{"formula": "gamma-GaSe", "case": "ultrathin sheet, 2-layer stack", "xc": "PBE+D4", "electron affinity [eV]": 4.01, "experiment": "GaSe (phase not stated): electron affinity 3.35 eV"}
{"formula": "In2NP", "sg": "Pmc21", "case": "(110) face, film 6.6 angstroms in thickness", "xc": "WC", "electron affinity [eV]": 4.10}
{"formula": "AgTaS3", "sg": "Cmcm", "case": "(110) face, film 6.5 angstroms in thickness", "xc": "r²SCAN", "electron affinity [eV]": 5.03}
{"formula": "Ge3H", "case": "ultrathin sheet, Cl substitution at the outermost H sites", "xc": "r²SCAN", "electron affinity [eV]": 5.47}
{"formula": "Ga2AlP2As", "sg": "P3m1", "case": "(11-20) face, film 3.9 angstroms in thickness", "xc": "r2SCAN+D3(BJ)-ATM", "electron affinity [eV]": 3.64}
{"formula": "Li4NF", "sg": "I41/a", "case": "(001) face, film 9.8 angstroms in thickness", "xc": "GGA-PBEsol", "electron affinity [eV]": 1.47}
{"formula": "TlI", "sg": "Cmcm", "case": "sheet, 2 layers", "xc": "HSE06@PBE", "electron affinity [eV]": 2.64, "experiment": "TlI (Cmcm): electron affinity 3 eV (p-type)"}
{"formula": "ordered Sn0.5Ge0.5N", "sg": "Ima2", "case": "(010) face, film 11.7 angstroms in thickness", "xc": "DFT-LDA", "electron affinity [eV]": 4.13}
{"formula": "CrPS4", "sg": "C2/m", "case": "ultrathin sheet, 1L", "xc": "rev-vdW-DF2", "electron affinity [eV]": 5.19}
{"formula": "WSeS", "sg": "P-3m1", "case": "sheet, 5 layers", "xc": "LAK", "remark": "doubtful", "electron affinity [eV]": 3.53}
{"formula": "baddeleyite (ZrO2)", "case": "(001) face, film 5.2 angstroms in thickness", "xc": "GGA-PBEsol", "electron affinity [eV]": 3.16, "experiment": "ZrO2 (phase not stated): electron affinity 2.5 eV"}
{"formula": "CaCd2P2", "sg": "P-3m1", "case": "(11-20) surface, 4.3 Å film", "xc": "GGA-PBEsol", "electron affinity [eV]": 3.55}
{"formula": "zinc blende InSb", "sg": "F-43m", "case": "(110) face, film 11.4 angstroms in thickness", "xc": "RPBE", "electron affinity [eV]": 3.59, "experiment": "electron affinity 4.59 eV (single crystal, (110) face, photoelectric threshold minus gap)"}
{"formula": "brucite-type H2ZnO2", "case": "ultrathin sheet, 4-layer stack", "xc": "HSE06@PBE", "electron affinity [eV]": 1.11}
{"formula": "Y2ScInN4", "sg": "C2/m", "case": "(010) face, film 6.7 angstroms in thickness", "xc": "r2SCAN+D3(BJ)-ATM", "electron affinity [eV]": 2.60}
{"formula": "YScO3", "sg": "P3m1", "case": "(11-20) surface, 3.5 Å film", "xc": "GGA-PBEsol", "electron affinity [eV]": 1.91}